First-principles data

trigonal SnGe<sub>3</sub>Si<sub>8</sub> (P3m1, #156), +2.4% biaxial strain in the (0001) plane by PBEsol → strain normal to the (0001) plane -0.843 %
rhombohedral In<sub>2</sub>Cs<sub>2</sub>Br<sub>3</sub>F<sub>3</sub> (R3m, #160), +3.6% biaxial strain in the (0001) plane by LDA → strain normal to the (0001) plane -2.613 %
WMoSe2Te2 (P-6m2), +2.4% biaxial strain in the (0001) plane by rev-vdW-DF2 → strain normal to the (0001) plane -1.154 %
merenskyite (PdTe<sub>2</sub>), +1% biaxial strain in the (0001) plane by PBE → strain normal to the (0001) plane -1.105 %
C14 Laves phase Fe<sub>2</sub>Nb, +2% biaxial strain in the (0001) plane by PBE → strain normal to the (0001) plane -1.334 %
Al2InN3 (P-3m1), -1% biaxial strain in the (0001) plane by PBE → strain normal to the (0001) plane 0.297 %
rhombohedral InScO<sub>3</sub> (R3c, #161), +1% biaxial strain in the (0001) plane by PBEsol → strain normal to the (0001) plane -1.015 %
MgZnO2 (P3m1), -2% biaxial strain in the (0001) plane by PBEsol → strain normal to the (0001) plane 2.132 %
hexagonal NiSe (P6<sub>3</sub>/mmc, #194), -2% biaxial strain in the (0001) plane by PBEsol → strain normal to the (0001) plane 2.176 %
hexagonal YTe (P-6m2, #187), +0.75% biaxial strain in the (0001) plane by PBE → strain normal to the (0001) plane -0.478 %
trigonal Sn<sub>4</sub>VS<sub>9</sub>Se (P3m1, #156), +1.2% biaxial strain in the (0001) plane by PBE+D3(BJ) → strain normal to the (0001) plane -1.264 %
trigonal Bi<sub>4</sub>SnTe<sub>7</sub> (P-3m1, #164), +3.6% biaxial strain in the (0001) plane by rev-vdW-DF2 → strain normal to the (0001) plane -4.088 %
trigonal Zn<sub>5</sub>NiO<sub>6</sub> (P3m1, #156), +2% biaxial strain in the (0001) plane by PBEsol → strain normal to the (0001) plane -2.426 %
hexagonal ZnS (P6<sub>3</sub>mc, #186), -1.6% biaxial strain in the (0001) plane by r²SCAN → strain normal to the (0001) plane 0.986 %
trigonal PtSiCSn (P3m1, #156), +0.75% biaxial strain in the (0001) plane by rev-vdW-DF2 → strain normal to the (0001) plane -0.418 %
MoCu5 (R-3c), +1.5% biaxial strain in the (0001) plane by LDA → strain normal to the (0001) plane -1.354 %